First-principles data

| Formula | Space group | System | Functional | Remark | Result |
|---|---|---|---|---|---|
| Cr2SiO4 | No. 70 | double counting: following, kelvin: 600 | PBEsol+DMFT at 600 K, paramagnetic | - | paramagnetic DFT+DMFT gap 2.5 eV; maximum persistent local magnetic moment along one axis in the paramagnetic state (DMFT) 3.9 Bohr magnetons; largest instantaneous local magnetic moment along one axis from DMFT 3.93 Bohr magnetons |
| intermetallic Mg12Ni2Cd3 | No. 139 | - | r2SCAN | - | magnetic moment per atom 0.00 μB per atom |
| K2PdI3Br3 | No. 160 | - | r2SCAN | - | calculated minimum direct band gap 0.24 eV |
| iron copper phosphide (Fe4CuP) | No. 164 | - | r2SCAN | - | maximum on-site magnetic moment 2.81 Bohr magnetons; saturation magnetisation μ_0M_s 1.72 T; unsigned degree of spin polarisation at EF 24 %; FM stabilisation energy against the most favourable competing order 84.5 meV per magnetic atom |
| Li4ZnP2 | R3m | - | LAK | - | mass per unit volume 2.57 g/cm3; E_hull (compound itself excluded from the hull) 33 meV/atom |
| InTaF6 | R-3 | - | r2SCAN | - | magnetic moment per atom 0.00 μB per atom |
| lithium barium nickel oxide (LiBa2NiO4) | No. 82 | - | r2SCAN+U | - | cell volume per atom 15.2 Å³ per atom |
| Cs3NiO2(O2)2 | No. 2 | - | r2SCAN+U | - | mass per unit volume 4.03 g/cm3; E_hull (compound itself excluded from the hull) 16 meV/atom |
| zinc beryllium sulfide (ZnBe4S5) | No. 156 | - | r2SCAN, on the structure from HSE06, of the electrons alone, at long wavelengths | - | index of refraction computed with r²SCAN 2.249; Δn (r2SCAN) 0.030 |
| K2CuNbSe4 | Fddd | - | PBE | - | calculated bandgap 1.63 eV |
| Ra2MgMoO6 | P63mc | - | r2SCAN | - | cell volume per atom 14.5 Å³ per atom |
| ordered Cs0.5Rb0.5Au | No. 194 | - | PBE | - | ΔHf -0.28 eV atom⁻¹ |
| lithium yttrium silver phosphide (Li2YAgP2) | No. 156 | - | r2SCAN+rVV10 | - | mass per unit volume 4.53 g/cm3; cohesion energy 3.94 eV atom⁻¹ |
| copper iron titanium sulfide (Cu2FeTiS4) | No. 115 | - | HSE06 | - | calculated bandgap 0.88 eV |
| potassium europium iodide (KEuI3) | No. 63 | - | PBE | - | cell volume per atom 44.6 Å³ per atom |
| iron cobalt silicide (Fe5Co2Si) | No. 225 | - | r2SCAN | - | mass per unit volume 7.80 g/cm3; E_hull (compound itself excluded from the hull) 35 meV/atom; cohesion energy 4.88 eV atom⁻¹; DOS(EF) 0.34 per eV per atom |
| SmTbMn2O6 | Pmc21 | - | r2SCAN+U+rVV10 | 4f moments left out | magnetic moment per atom 0.80 μB per atom |
| intermetallic Mn5PdGa3 | No. 2 | - | r2SCAN | - | cell volume per atom 14.5 Å³ per atom |
| LiMg2AlF8 | Cmm2 | - | G0W0 with the Bethe-Salpeter equation (from r2SCAN) | - | calculated optical energy gap from BSE on top of G0W0 11.37 eV; lowest direct exciton energy (G0W0+BSE) 11.37 eV; calculated binding energy of the exciton associated with the optical gap 1.58 eV |
| TiAsS | No. 71 | - | r2SCAN+rVV10 | - | mass per unit volume 5.15 g/cm3; E_hull (compound itself excluded from the hull) 44 meV/atom; cohesion energy 4.81 eV atom⁻¹; DOS(EF) 0.15 per eV per atom |
| cesium manganese bromide (Cs4Mn3Br12) | No. 229 | - | r2SCAN+U | - | ΔHf -1.50 eV atom⁻¹ |
| nickel osmium phosphide (NiOsP) | No. 62 | - | r2SCAN | - | calculated bandgap 0.00 eV |
| monoclinic GdNbO4 | - | - | r2SCAN+rVV10 | - | magnetic moment per atom 0.00 μB per atom |
| MgH(BH4) | No. 19 | - | DD-RSH-CAM | - | calculated excess of the smallest direct bandgap over the fundamental bandgap at the DD-RSH-CAM level 0.00 eV |